shorted metal/ferroelectric/metal capacitor with a tetragonal BaTiO₃ (001) film (space group P4mm) between a SrO-ended SrRuO₃(001) bottom contact and an Al(001) top contact, thickness 17 cation planes, TiO₂ ending, SrRuO₃ (cubic perovskite) and Al (fcc) strained to fit the film, abrupt monodomain, downward polarization
functional: RPBE on r2SCAN+rVV10 geometries
remark: the same calculation in HSE06 missed its lab check; an electrode reconstructed; sensitive to spin; carriers spilled into the film in r2SCAN+rVV10, so barriers and fields reflect a pinned band edge, not the interface
electron barrier Φe at the interface with negative bound polarization charge: -0.28 eV
electron SBH at the interface on the head side of the polarization vector: 0.07 eV
Schottky barrier for holes ΦBp (P away from the contact): 2.20 eV
Schottky barrier for holes ΦBp (P toward the contact): 1.85 eV

V_Si near the SiO₂/Si₀.₅Ge₀.₅(001) interface (Si₀.₅Ge₀.₅ pseudomorphic to Si), 0.9 Å into the Si0.5Ge0.5 from interface 1, at a site bonded to 1 Ge + 2 O + 1 Si
functional: r²SCAN
remark: one site in one model; the defect moves or rebonds away from this site; not converged with the cell's size; the same calculation in HSE06 missed its lab check
ε(0/-1) − E_VBM, Si₀.₅Ge₀.₅: 0.38 eV

amorphous ternary oxide containing gallium and zinc in a mole ratio of 1 to 2, O atom (bonded to 1 Ga and 2 Zn at 1.84 to 1.89 Å), no defects, quench #7
functional: r²SCAN
remark: such values missed their lab check; a learned potential made the glass
oxygen-17 quadrupolar coupling C_Q: 4.54 MHz
asymmetry parameter of the nuclear quadrupole interaction: 0.78

trinickel silicide (Pm3̄m, No. 221), Iᵢ defect, another low site, I takes a site of Si and pushes that atom out, I next to 11 Ni, one Si atom moved from its own site to a site of Ni, host Ni displaced off the lattice sites, 0.20 Å from the nearest ideal Si site
functional: PBEsol on rescaled r2SCAN geometries
remark: not checked against measurements; the lowest interstitial has a host atom off its site, which may take a high barrier to reach; the whole cell distorts with the interstitial, so it may depend much on the cell's size; the small cell strains the interstitial, raising its energy
relative site energy vs. the r2SCAN ground-state site (I next to 12 Ni, Ni and Si host atoms moved off lattice sites), ZPE not included: 0.08 eV

the reaction Ti(CH3)2Cp2* → Ti(CH3)Cp2* + CH3* on Si-terminated C54-TiSi2(111) precovered with 8.8 Cl per nm², 1.82 nm² cell
functional: harmonic transition-state theory on r2SCAN+rVV10//rev-vdW-DF2
remark: the same calculation in rev-vdW-DF2 missed its lab check on clean surfaces' barriers; the barrier may be far too high, as the path may not begin at the reactant's lowest pose; the surface itself rearranges; counts from the reactant's rearranged layer; the top may be too high, as its layer is in a higher form than the reactant's; may include a further rebuilding of the surface; any barrier to entering the layer is left out; no saddle, and the path may rise further; may be too fast, as any rise to the separated fragments isn't counted
log10 of the reactive sticking probability at 300 °C, assuming no blocking by the layer: -6.1

germanium, Au(Ge) defect, at the measured lattice, charge -2, spin 1/2, about Cs symmetry, nucleus: Ge with 3 Ge at 2.41 to 2.46 Å and 1 Au at 2.42 Å, 3.89 Å from the atom with the most spin, mean of 2 alike
functional: DD-PBE0 on HSE06 geometries
remark: sensitive to the k-mesh
Voronoi spin population of the atom: 0.046 electrons

amorphous In-Ga-Zn oxide (In:Ga:Zn = 2:1:2), O atom (bonded to 3 In and 1 Zn; 3.22 Å from the defect) at an O vacancy (charge +2; the missing O was bonded to 2 In, 1 Ga and 1 Zn; nearest metals Ga at 1.6 Å, Zn at 1.9 Å, In at 2.5 Å, In at 2.7 Å and In at 3.3 Å)
functional: LAK on r2SCAN geometries
remark: such values missed their lab check; a learned potential made the glass; includes a lasting rearrangement of the glass
oxygen-17 quadrupolar coupling C_Q: -2.00 MHz

a-InGaZnO (In:Ga:Zn = 1:3:6), Zn atom (bonded to 4 O; to 5 O without the defect; 3.28 Å from the defect) at interstitial H (charge -1; as H on metal; nearest metals Zn at 1.6 Å, Zn at 1.7 Å, Zn at 2.8 Å, Zn at 2.8 Å and Ga at 2.9 Å)
functional: HSE06 on r2SCAN geometries
remark: such values missed their lab check; a learned potential made the glass; usually not the lowest form at this charge; includes a lasting rearrangement of the glass
⁶⁷Zn NMR quadrupolar coupling parameter C_Q: -21.0 MHz

PtAl2 (Fm-3m), free-standing 1.67 nm thick (100) film, 11 atomic layers, both faces Al-terminated
functional: RPBE on rescaled r2SCAN geometries
remark: this method missed its lab check on elements' work functions
work function Φ: 3.87 eV

the reactant complex of the gas-phase protolysis VOCl3 + HN(CH3)2 → VO(N(CH3)2)Cl2 + HCl, singlet
functional: ωB97X-D3(BJ)
entropy with respect to the infinitely separated reactants (298 K, 1 bar): -171.9 J/(mol K)
Hirshfeld fragment charge (first reactant): -0.28 e

aqueous cleavage of the Si-O bond of Si(OH)2-O in the ring Si(OH)2O(SiH2O)3 (a cluster model of SiO2) by OH⁻ with N(CH3)4⁺, associative reaction path, 1 M etchant as a preformed complex, 3 added explicit waters
functional: r2SCAN-D4/SMD//B3LYP-D4
remark: this method missed its lab check
G(reactant complex) − G(separated reactants) at 25 °C: -23.4 kJ/mol
ΔG_TS1 referenced to the separate reactants (Si–O bond making and H transfer, T = 25 °C): 29.3 kJ/mol
free energy of the adduct intermediate relative to the isolated reactants at 25 °C: 1.0 kJ/mol
ΔG_TS2 relative to the free reactants (Si-O breaking, T = 25 °C): 21.3 kJ/mol
ΔG of the product complex vs. separated reactants (25 °C): -31.8 kJ/mol

3R-molybdenum(IV) sulfide, Ce(Mo) defect
functional: HSE
remark: not checked against measurements
E_ZPL (electron capture, initial charge -1): 0.98 eV
reorganisation energy λ for electron capture by a centre of charge -1: 0.03 eV
emission maximum assuming radiative electron capture by a center of charge -1: 0.95 eV
emission FWHM at 300 K for electron capture in charge state -1: 0.09 eV

cobalt (P6₃/mmc, No. 194), Fᵢ defect, ferromagnetic, energetically preferred site, F with 6 Co neighbors
functional: RPBE
d_min(F-Co): 2.03 Å
distance from F to the nearest ideal Co lattice site: 1.77 Å

antipolar orthorhombic (Pbca) HfO2 with Sr on 3.12% of the cation sites and compensating vacancies on 1.56% of the O sites, clamped to the polar phase's (001) plane at +2% biaxial strain, in its own lowest orientation, one quasi-random Hf31SrO63 cell
functional: LDA
remark: not checked against measurements
energy relative to the polar orthorhombic Pca2_1 film: -32.1 meV per formula unit

rhombohedral perovskite lanthanum aluminum oxide, Siᵢ defect, lowest-energy structure on the migration pathway
functional: r²SCAN
remark: rough, as the host's stress is far from linear; depends on the cell's size; a rival form or path lies close; not checked against measurements
Ω_rel at q = 0: 22.9 Å³

reaction Si2H6* → SiH3SiH2* + H* on Si-terminated IrSi(011) (axes b < a < c) precovered with 4.4 PF3 per nm², 1.57 nm² surface supercell
functional: rev-vdW-DF2
remark: this method missed its lab check on clean surfaces' barriers; the surface itself rearranges; a bond is so stretched that an adsorbate may be little more than its pieces; the saddle has no imaginary mode on a rigid slab
reverse activation energy relative to the separately adsorbed products: 0.74 eV

bare monoclinic WO₃(001) substrate, ordered monolayer of the carboxylic acid C8H8O2 (R-COOH → RCOO* + H*, R = benzyl, H* on a surface anion), coverage 1.84 molecules nm⁻², 1 per surface cell
functional: rev-vdW-DF2
remark: this kind of calculation missed its lab check; protons moved, so the layer isn't quite the equation's product
film thickness from the topmost atom of the uncoated substrate to the topmost atom of the monolayer, ignoring hydrogen: 3.4 Å

α-cristobalite SiO2(101) with 4.9 single silanols per nm², reaction Mg-O-H* + Zr(NMe2)4 → Mg-O-Zr(NMe2)3* + HNMe2 (next cycle's ligand exchange; following O-H* + MgCp2 → O-Mg(C5H5)* + CpH and then O-Mg(C5H5)* + H2O → O-Mg(OH)* + CpH; the grafted Mg is bonded to two O and one OH of the surface), 1.63 nm² cell
functional: r2SCAN+rVV10
remark: the starting surface has a lower form
Δμz per cell (z outward, surface after the step minus surface before, any gaseous product removed): 0.67 e Å

the gas-phase silylation Cu(iPr-amd) + SiHCl3 → Cu(SiCl3) + HiPr-amd, HiPr-amd: N,N'-diisopropylacetamidine, iPr-amd: N,N'-diisopropylacetamidinate
functional: ωB97X-D3(BJ)
length of the reacting Cu–N bond in the first reactant: 2.02 Å
first-reactant Mayer bond order for the Cu–N bond that undergoes reaction: 0.97
Hirshfeld partial charge on the Cu atom of the first reactant: 0.36 e
R_H–Si (reacting bond in reactant 2): 1.47 Å
MBO of the reacting H–Si bond in reactant 2: 0.94

amorphous ternary oxide containing indium and zinc in a mole ratio of 1 to 1, O atom (neighbours In at 2.11 Å (which has 5 O), In at 2.12 Å (6 O), In at 2.15 Å (4 O); 2.46 Å from the defect) at interstitial H (charge -1; as H on metal; nearest metals In at 1.9 Å, In at 2.0 Å, In at 2.6 Å, In at 3.2 Å and In at 3.5 Å)
functional: LAK on r2SCAN geometries
remark: such values missed their lab check; a learned potential made the glass; usually not the lowest form at this charge
oxygen-17 quadrupolar coupling C_Q: 3.33 MHz
asymmetry parameter of the nuclear quadrupole interaction: 0.36

4H-silicon carbide, Tiᵢ defect, 4H polytype, charge +2, 2 unpaired electrons
functional: r2SCAN + T-matrix
remark: not checked against measurements; the defect's scattering is probably a little low; a charged defect's resonance can depend on the cell's size; leaves out scattering by the defect's spin or reorientation
lowest resonance frequency of phonon scattering from scattering phase shifts, sharp and broad resonances alike: 6.3 THz

a-InGaZnO (In:Ga:Zn = 1:1:4), Zn atom (bonded to 4 O; 3.68 Å from the defect) at an O vacancy holding two H (charge +2; as one H on metal and a hydroxyl; the missing O was bonded to 2 In and 2 Zn; nearest metals In at 1.9 Å, Zn at 2.1 Å, Zn at 2.2 Å, Ga at 3.1 Å and In at 3.2 Å)
functional: r²SCAN
remark: such values missed their lab check; a learned potential made the glass
⁶⁷Zn NMR quadrupolar coupling parameter C_Q: 17.1 MHz
asymmetry parameter of the nuclear quadrupole interaction: 0.86

solid Ru(C9H15N2Si)2(cod) (C9H15N2Si has SMILES Cc1cc[n-]c(=N[Si](C)(C)C)c1), molecular crystal, space group C2/c, 4 formula units per primitive cell
functional: PBE0-D4//rev-vdW-DF2
remark: the same calculation in rev-vdW-DF2 missed its lab check on differences between like compounds
ΔE_sub (static, no vibrations): 141.5 kJ/mol
Δ_subH at 298 K (approximated by static Δ_subE − 2RT): 136.5 kJ/mol
DFT-D4 dispersion term in the electronic sublimation energy: 175.4 kJ/mol

Si₂Cl₆(a) → 2 SiCl₃(a) over the Co/Si-terminated CoSi₂(110) facet
functional: r2SCAN+rVV10//rev-vdW-DF2
remark: the same calculation in rev-vdW-DF2 missed its lab check; DFT didn't follow the whole path
reaction barrier measured from the adsorbed reactant: 0.44 eV
transition-state energy relative to the gas-phase reactant: -0.24 eV